{"compound": "B4PAs2Sb", "space_group": "Cm", "system": "(010) surface, 3.4 Å film", "method": "GGA-PBEsol", "surface formation energy [J m-2]": 1.17}
{"compound": "HfGe2", "space_group": "Cmcm", "system": "(110) surface, 3.7 Å film", "method": "GGA-PBEsol", "electronic DOS in a window of about ±0.2 eV centered on the Fermi energy [states/eV per atom]": 0.780}
{"compound": "CaTi2O4", "space_group": "Cmcm", "system": "P substituting for Ti, 25% P", "method": "r²SCAN", "electronic DOS in a window of about ±0.4 eV centered on the Fermi energy [states/eV per atom]": 0.246}
{"compound": "beta-CaB2H8", "space_group": "P42/m", "system": "Ge_B, site fraction 1/8", "method": "GGA-PBEsol", "calculated maximum gap around the Fermi energy [eV]": 3.240, "calculated HOMO-LUMO gap [eV]": 0.476}
{"compound": "Na3MoCl6", "space_group": "P-31c", "method": "GGA-PBEsol", "largest atomic spin magnetic moment [μB]": 2.152}
{"compound": "V6RhSi", "space_group": "Pm-3", "system": "As_Si, site fraction 1/4", "method": "HISS", "electronic DOS in a window of about ±0.4 eV centered on the Fermi energy [states/eV per atom]": 0.665}
{"compound": "CdHgZn2Te4", "space_group": "Cm", "system": "Bi_Hg, site fraction 1/4", "method": "r2SCAN+SOC", "remark": "doubtful: it includes the strain energy of another functional's geometry", "substitution energy E_sub [eV]": 1.48}
{"compound": "L12 Pt3Al(311) surface", "system": "slab thickness = 3.5 Å", "method": "HISS", "remark": "doubtful: the cells may differ in a second way, such as a distortion that only some of them made, so their differences needn't come from the stated change", "WF [eV]": 5.17}
{"compound": "Ca2Au4Ga3Sn", "space_group": "P-4m2", "method": "LDA", "electronic DOS in a window of about ±0.4 eV centered on the Fermi energy [states/eV per atom]": 0.415}
{"compound": "Si2GeSn", "space_group": "Pmm2", "method": "LDA", "electronic DOS in a window of about ±0.4 eV centered on the Fermi energy [states/eV per atom]": 0.123}
{"compound": "CaRuIrSi2", "space_group": "I-4m2", "system": "neutral V_Ir, vs. pure elements, 25 atoms/cell", "method": "LDA", "remark": "doubtful: it includes the strain energy of another functional's geometry", "ΔE_f [eV]": 3.27}
{"compound": "Au2SnBi", "space_group": "P-6m2", "method": "GGA-PBEsol", "calculated energy gap [eV]": 0.00}
{"compound": "MgNi2IrO6", "space_group": "R3", "system": "Sn_Ni (site 1 of 2), site fraction 1/8", "method": "HSE", "remark": "doubtful", "calculated HOMO-LUMO gap [eV]": 0.000, "net spin magnetic moment per cell [μB]": 4, "largest atomic spin magnetic moment [μB]": 1.606}
{"compound": "Mn3Cu3Se8", "space_group": "R-3m", "system": "neutral V_Cu (6-fold site), 28-atom supercell", "method": "r2SCAN+rVV10", "electronic DOS in a window of about ±0.4 eV centered on the Fermi energy [states/eV per atom]": 0.512, "spin polarisation near the Fermi level [%]": 40.24, "net spin magnetic moment per cell [μB]": 17.2, "largest atomic spin magnetic moment [μB]": 3.588}
{"compound": "CsKC2", "space_group": "Pnma", "method": "GGA-PBEsol", "E_form [eV/atom]": 0.30}
{"compound": "ordered CdS0.5Te0.5(100) surface", "space_group": "Pmn21", "system": "slab thickness = 10.9 Å", "method": "BLYP+D3", "VBM depth below vacuum [eV]": 5.23}